Compound & Space group & Case & Theory & Remark & Result \\
\hline
Ta6ON5 & I4/mmm & - & WC & - & DOS near E_F (about ±0.4 eV) 0.534 states/eV per atom \\
Au2CoIn & Pmmm & - & HSE06 hybrid DFT & - & DOS near E_F (about ±0.4 eV) 0.272 states/eV per atom; max. atomic spin moment m_s 1.971 μB \\
ordered ZnP0.5Sb1.5 & Cmc21 & - & DFT-LDA & - & DOS near E_F (about ±0.4 eV) 0.251 states/eV per atom \\
C6H12AgN2O8 & P-1 & under 8 GPa & r²SCAN+SOC & doubtful: the average over energy may be far from the value at the Fermi level itself, and can even change the other way & DOS near E_F (about ±0.4 eV) 0.096 states/eV per atom \\
AgAuCoIn & I-4m2 & under 6 GPa & DFT-LDA & - & DOS near E_F (about ±0.4 eV) 0.793 states/eV per atom; max. atomic spin moment m_s 0.939 μB \\
V3WSi2C6 & P3m1 & - & DFT (PBEsol) & - & DOS near E_F (about ±0.4 eV) 0.531 states/eV per atom \\
HfPd2Ti2Zr & P4mm & - & r2SCAN meta-GGA & - & DOS near E_F (about ±0.4 eV) 0.705 states/eV per atom; energy measured from that of the I4/mmm ordering with an unlike-pair fraction of 100% -4.416 meV atom⁻¹ \\
CoGe4La2Pt3 & P-4m2 & collinear AFM, moments changing sign from one (100) plane to the next & DFT (PBEsol) & - & DOS near E_F (about ±0.4 eV) 0.615 states/eV per atom; max. atomic spin moment m_s 0.824 μB; energy relative to the ferromagnetically initialized state 79.29 meV per Co atom \\
Ir2Mo5VZr4 & Amm2 & - & r2SCAN meta-GGA & - & DOS near E_F (about ±0.4 eV) 0.760 states/eV per atom \\
In6NSb5 & Pmmm & - & HSE06 hybrid DFT & - & DOS near E_F (about ±0.4 eV) 0.413 states/eV per atom \\
GeNi3Pd3Si5 & P4mm & uniaxial strain ∥ [110]: -2.4% & r²SCAN+rVV10 & - & DOS near E_F (about ±0.4 eV) 0.279 states/eV per atom; energy difference ΔE with respect to the unstrained lattice 6.149 meV atom⁻¹; uniaxial stress (tension positive) -6.268 GPa \\
Pt7Co & I4/mmm & - & rMS-RPBEl & not the ground state & DOS near E_F (about ±0.4 eV) 1.211 states/eV per atom; max. atomic spin moment m_s 2.253 μB \\
TiCo6Ge6 & P6/mmm & -1.5% uniaxial strain along [0001] & vdW-DF & - & DOS near E_F (about ±0.4 eV) 0.891 states/eV per atom; energy difference ΔE with respect to the unstrained lattice 2.164 meV atom⁻¹; uniaxial stress (tension positive) -3.820 GPa \\
BiSe3Sn2Te & C2 & - & v2-sregTM & - & DOS near E_F (about ±0.4 eV) 0.280 states/eV per atom \\
YAl5As5Se & P1 & - & DFT-LDA & - & DOS near E_F (about ±0.4 eV) 0.198 states/eV per atom \\
Ni5Pd5Ta2 & Pmmm & - & MS-PBEl & - & DOS near E_F (about ±0.4 eV) 0.810 states/eV per atom \\
Fe14MnSi & Cmmm & - & r2SCAN meta-GGA & - & DOS near E_F (about ±0.4 eV) 0.686 states/eV per atom; spin polarisation in the vicinity of the Fermi level -6.43 %; max. atomic spin moment m_s 2.537 μB \\
CoGaNiTa & P42/mmc & - & r2SCAN meta-GGA & - & DOS near E_F (about ±0.4 eV) 0.496 states/eV per atom; spin polarisation in the vicinity of the Fermi level -26.38 %; max. atomic spin moment m_s 1.208 μB \\
Co2GeSiTi2 & Pm & Pm-type order, 58% pairs of dissimilar atoms & r²SCAN+rVV10 & - & DOS near E_F (about ±0.4 eV) 0.706 states/eV per atom \\
AgCu3Pb2Te6 & P1 & - & DFT-LDA & - & DOS near E_F (about ±0.4 eV) 0.525 states/eV per atom \\
Nb3Se8V & P-6m2 & - & HSE06+D3(BJ) & - & DOS near E_F (about ±0.4 eV) 0.241 states/eV per atom; spin polarisation in the vicinity of the Fermi level -35.58 %; max. atomic spin moment m_s 1.321 μB \\
HgNa & Pmma & under 4 GPa pressure, Pmma starting model & DFT (PBEsol) & - & DOS near E_F (about ±0.4 eV) 0.336 states/eV per atom \\
DyPtSb & I-4m2 & under 3 GPa & MGGAC & - & DOS near E_F (about ±0.4 eV) 1.110 states/eV per atom; max. atomic spin moment m_s 4.661 μB \\
GeO4V & Cmmm & - & r2SCAN meta-GGA & - & DOS near E_F (about ±0.4 eV) 0.285 states/eV per atom; spin polarisation in the vicinity of the Fermi level 99.20 %; max. atomic spin moment m_s 0.903 μB; relative energy vs. I41md ordering 19.93 meV atom⁻¹ \\
Mn3O7P & R3m & - & TM & - & DOS near E_F (about ±0.4 eV) 0.320 states/eV per atom; spin polarisation in the vicinity of the Fermi level 99.16 %; max. atomic spin moment m_s 3.686 μB \\
HfIn2Ru8Sc5 & P2/m & - & N12 & doubtful: the cell isn't fully relaxed & DOS near E_F (about ±0.4 eV) 0.842 states/eV per atom \\
Ge10NbNi2TaTi2 & I4/mmm & - & TASK & - & DOS near E_F (about ±0.4 eV) 0.405 states/eV per atom \\
CrPt9Ti2 & P4/mmm & - & DFT (PBEsol) & - & DOS near E_F (about ±0.4 eV) 0.707 states/eV per atom; spin polarisation in the vicinity of the Fermi level 43.79 %; max. atomic spin moment m_s 3.014 μB \\
Pt6Ta7 & R-3m & uniaxial strain ∥ [11-20]: -1.5% & BEEF-vdW & - & DOS near E_F (about ±0.4 eV) 0.723 states/eV per atom \\
AsFe2Ni9 & P4/mmm & - & DFT (PBEsol) & - & DOS near E_F (about ±0.4 eV) 0.900 states/eV per atom; spin polarisation in the vicinity of the Fermi level -45.78 %; max. atomic spin moment m_s 2.876 μB; magneto-crystalline anisotropy energy per atom (positive values indicate an easy axis) 0.007 meV atom⁻¹; volumetric magnetocrystalline anisotropy K_mc (positive for easy axis, negative for easy plane) 0.111 MJ/m³; μ_orb of the most magnetic element 0.053 μB \\
Ba3CoCu2La6 & P-31m & P-31m-type order, 67% pairs of dissimilar atoms & HSE06 hybrid DFT & - & DOS near E_F (about ±0.4 eV) 1.305 states/eV per atom \\
FeGaRu & Amm2 & - & optPBE-vdW & - & DOS near E_F (about ±0.4 eV) 0.922 states/eV per atom; spin polarisation in the vicinity of the Fermi level 7.55 %; max. atomic spin moment m_s 2.218 μB \\